Simulation summary

## amorphous Ga-Zn mixed oxide with a molar Ga-to-Zn ratio of 1:5, H atom (neighbours Zn at 1.65 Å (which has 2 O), Zn at 1.73 Å (3 O); nearest O at 2.56 and 2.79 Å) at an O vacancy holding one H (charge 0; as H on metal; the missing O was bonded to 1 Ga and 2 Zn; nearest metals Zn at 1.6 Å, Ga at 1.9 Å, Zn at 1.9 Å, Zn at 3.1 Å and Zn at 3.5 Å)
LAK on r2SCAN geometries results
remark: a learned potential made the glass; it may ionize in a larger cell; this form is never the stable one in HSE06
net s spin on the atom (in its PAW sphere): 0.032 electrons

## GaSb (F-43m), in compression along [111], other stresses relaxed
r2SCAN results
remark: on a k-mesh that may miss the band edges
theoretical band gap (at 10% compressive strain): 0.00 eV
theoretical band gap (at 12% compressive strain): 0.00 eV
theoretical band gap (at 14% compressive strain): 0.00 eV

## amorphous GeSe2, one N2 molecule, at one cell's bottleneck, centred 2.4 Å from the nearest atom of the undisturbed glass, closest contact N to Se 2.90 Å
PBE0-D3(BJ) on r2SCAN+rVV10 geometries results
remark: not checked against measurements; a learned potential made the glass; counted from a lower form of the glass; the top is approximate, as no saddle converged
barrier to diffusion (highest point of the easiest path through the glass, relative to the lowest site): 1.08 eV

## amorphous In-Zn mixed oxide with a molar In-to-Zn ratio of 1:5, Zn atom (bonded to 4 O; 3.86 Å from the defect) at interstitial H (charge -1; as a hydroxyl; nearest metals Zn at 2.5 Å, Zn at 2.6 Å, Zn at 2.6 Å, Zn at 2.7 Å and In at 2.7 Å)
LAK on r2SCAN geometries results
remark: such values missed their lab check; a learned potential made the glass; it may ionize in a larger cell; metals trap two of the electrons, and in HSE06 such forms are almost never as stable as charge +1; includes a lasting rearrangement of the glass
quadrupole coupling C_Q of ⁶⁷Zn: -8.2 MHz

## Si2N2O (Cmc21), Mn on Si's site, net spin 4 μB at charge -1 and 5 μB at charge -2
HSE06 results
remark: such values missed their lab check
emission width at 0 K (electron capture at charge -1): 0.59 eV
emission width at 0 K (hole capture at charge -2): 0.58 eV

## Pd_5 on clean GaAs(110), most favorable adsorption geometry found, cluster unreacted with the surface
r2SCAN+rVV10 results
remark: this method missed its lab check; an atom lies within the surface; a larger cell may hold a lower, longer shape; rests on an intact structure that is metastable against reacting with the surface
binding energy per atom against isolated adatoms (positive if bound): -0.05 eV
binding energy per atom against free atoms (positive if bound): 3.88 eV
energy to split into adsorbed clusters of 3 and 2 atoms: 0.13 eV

## reaction Al(Me-amd)Cl* → Al(Me-amd)* + Cl* on Al-terminated Ni2Al3(10-11), Me-amd: N,N'-dimethylacetamidinate
harmonic transition-state theory on RPBE//rev-vdW-DF2 results
log10 of the forward rate constant in s⁻¹ (200 °C): 3.9
log10 of the forward rate constant in s⁻¹ (300 °C): 5.4
log10 of the forward rate constant in s⁻¹ (400 °C): 6.5
log10 of the backward rate constant in s⁻¹ (300 °C, per site at unit coverages): 9.1

## homogeneous gas-phase reaction of the Sn(N(CH3)2)4 precursor with Si2H6 (silylated product Sn(N(CH3)2)3(SiH3), byproduct SiH3N(CH3)2)
r2SCAN-D4//ωB97X-D3(BJ) results
remark: not checked against measurements
activation enthalpy at 298 K (from separated reactants, singlet path): 66.9 kJ/mol

## amorphous oxide with a metal composition of In:Ga:Zn = 3:2:1, Zn atom (neighbours O at 1.98, 1.98, 1.99, 2.05 and 2.29 Å; nearest metal Ga at 2.93 Å), melt-quench model no. 5, without defects
r2SCAN ΔSCF results
remark: not checked against measurements; a learned potential made the glass
core-level Zn 2p binding-energy shift (relative to its element's mean in the defect-free film): -0.20 eV

## bixbyite In2O3 (Ia-3), Ti-C pair (Ti_In–C_O), charge state +2, C1 symmetry
HSE06 at r2SCAN's lattice results
bond length C-O (at the defect): 1.365 Å

## bixbyite Dy2O3, interstitial Pt atom
DD-RSH-CAM results
distance from the Pt atom to its nearest neighbour, O (charge +4): 2.03 Å
distance from the Pt atom to its nearest neighbour, O (charge +3): 2.05 Å
distance from the Pt atom to its nearest neighbour, O (charge +2): 2.05 Å
distance from the Pt atom to its nearest neighbour, O (charge 0): 1.94 Å
distance from the Pt atom to its nearest neighbour, O (charge -2): 2.48 Å
distance from the Pt atom to its nearest neighbour, O (charge -3): 2.38 Å

## amorphous In-Zn mixed oxide with a molar In-to-Zn ratio of 2:1, In atom (bonded to 5 O; 2.79 Å from the defect) at an O vacancy (charge +2; the missing O was bonded to 3 In; nearest metals In at 2.3 Å, In at 2.7 Å, In at 2.8 Å, Zn at 2.9 Å and Zn at 3.0 Å)
r2SCAN results
remark: such values missed their lab check, which had only other elements; a learned potential made the glass; includes a lasting rearrangement of the glass
quadrupole coupling C_Q of ¹¹⁵In: 221 MHz
field-gradient asymmetry η: 0.88

## Mo (Im-3m), Pd_Mo at the 71° mixed 1/2⟨111⟩ dislocation, b = 1/2⟨111⟩, ξ ∥ ⟨111⟩, (110) glide plane, defect repeated periodically every 8.1 Å along the line
PBEsol results
remark: the same calculation in r2SCAN missed its lab check in other metals
binding energy to the dislocation (positive if they attract): 0.82 eV

## isolated Al adatom at an Cu-alloyed B-type step edge on Al(111) (Cu in alternate edge sites)
RPBE results
remark: the same calculation in r2SCAN+rVV10 missed its lab check on metal adatoms; the added element's arrangement is assumed
adsorption energy at the step's foot, from the free atom (negative if bound): -2.889 eV

## hydroxylated monoclinic HfO2(-111) surface (2.3 terminal OH/nm², 2.3 bridging OH/nm²), surface O atom (bonded to H and Hf, and to Cu of the adsorbate; 0.1 Å above the adsorbate-free surface's top heavy atom) beside the adsorbed product of the step O-H* + Cu(hfac)(vtms) → O-Cu(vtms)* + Hhfac (vtms = vinyltrimethylsilane), surface coverage 0.76 nm⁻²
r2SCAN+rVV10 results
remark: the product may have lower forms
bond length O-H: 0.96 Å
bond length O-Hf: 2.11 Å
bond length O-Cu (to the adsorbate): 1.96 Å

## amorphous Al2O3 on amorphous InGaZnO4, Ga atom (bonded to 3 O at 1.79 to 1.83 Å and 1 F at 1.91 Å; bonded to the added F; 0.4 Å into the amorphous InGaZnO4 from the interface) at an O vacancy with added F (charge +1; 0.9 Å into the amorphous Al2O3 from the interface) in a stack
PBEsol ΔSCF on HSE06 geometries results
remark: atoms' shifts narrowly missed their lab check; one small model of the interface; includes a wider rearrangement of the stack; atoms move off their sites
core-level Ga 2p binding-energy shift (relative to the mean line inside the amorphous InGaZnO4 without the defect): 0.37 eV
initial-state part of the Ga 2p shift (relative to the mean line inside the amorphous InGaZnO4 without the defect): 0.11 eV
final-state (screening) part of the Ga 2p shift (relative to the mean line inside the amorphous InGaZnO4 without the defect): 0.26 eV

## amorphous oxide with a metal composition of In:Ga:Zn = 4:1:1, In atom (neighbours O at 2.11, 2.21, 2.22 and 2.23 Å; H at 1.80 Å; nearest metal In at 3.29 Å; 1.8 Å from the defect) at interstitial H (charge -1; as H on metal; nearest metals In at 1.8 Å, In at 3.1 Å, In at 3.4 Å, In at 3.5 Å and In at 3.5 Å)
LAK on r2SCAN geometries results
remark: such values missed their lab check, which had only other elements; a learned potential made the glass; usually not the lowest form at this charge
quadrupole coupling C_Q of ¹¹⁵In: -166 MHz
field-gradient asymmetry η: 0.13

## H3PO4-mediated Si–O bond hydrolysis in Si(OSiH3)(OH)F–OSiH3 (SiO2 cluster model) in water, plus 3 explicit H2O, etchant conc. 1 M, proceeding associatively
PBE0-D3(BJ)/SMD//B3LYP-D4 results
remark: this method missed its lab check
Gibbs energy of the third transition state relative to the separated reactants (H transfer, 25 °C): 48.9 kJ/mol

## HfZrO4 (Pc), Y-Ti pair (Y_Hf–Ti_Hf), polar orthorhombic phase, Hf and Zr in alternate (001) planes, charge 0, spin 1/2, about C1 symmetry, nucleus: O with 1 Hf at 2.13 Å, 1 Ti at 2.14 Å, 1 O at 2.26 Å and 1 Zr at 2.27 Å, with the most spin
r2SCAN on HSE06 geometries results
remark: a lower, rearranged state exists
quadrupole coupling eQVzz/h of ¹⁷O: -8.32 MHz
net spin on the atom (in its Voronoi cell): 0.562 electrons

## ZnInGaO4 (R3m), Rh substitutional on In, ordered supercell, charge state 0, 1E+20 defects/cc, isotropic average
HSE06 (partly with r2SCAN force constants) + T-matrix and Boltzmann transport results
remark: the same calculation in r2SCAN missed its lab check; the real, disordered material conducts heat much less well; probably a little high, from the phonon mesh
reduction of the lattice thermal conductivity at 300 K: 4.8 %
added thermal resistivity at 300 K: 2.0 m K/kW

## Al(CH3)2Cl/Al-terminated RuAl(100) with an Cl precoverage of 5.6 nm⁻², slab area 1.07 × 10⁻¹⁴ cm² per cell
rev-vdW-DF2 results
remark: the search may have missed a lower arrangement of the layer
net Bader charge on the adsorbate: -0.27 e
work function change on adsorption: -0.42 eV
highest harmonic wavenumber of the adsorbate: 3008 cm-1

## TaB2 (P6/mmm), Ru migration by the interstitial mechanism
r2SCAN results
remark: not checked against measurements; the ideal crystal is unstable in this method
migration barrier (within the (001) plane): 4.01 eV
upper bound on the migration barrier (in all three dimensions): 4.20 eV
solution energy at the highest saddle (against bulk Ru): 10.22 eV
energy of the true interstitial above the lowest form, where it takes a host atom's site: 3.82 eV
migration barrier as a true interstitial, never resting on a host atom's site: 0.19 eV

## wurtzite ZnO:Zr with 4.17% cation-site substitution and 4.17% of cation sites vacant for charge compensation, stress-free, Zn44Zr2O48 SQS supercell, one configuration
PBEsol results
remark: not checked against measurements
lattice constant a: 3.250 Å
lattice constant c: 5.163 Å

## an As vacancy near the interface of HfO2 on In-terminated InAs(001), 1.9 Å into the InAs from interface 1, the upper cation-terminated (001) face of InAs against HfO2, at a site bonded to 4 In
HSE06 results
remark: one site in one model; shallow levels aren't counted
stable charge with the Fermi level at the VBM of InAs: 3 e
stable charge with the Fermi level at the CBM of InAs: 1 e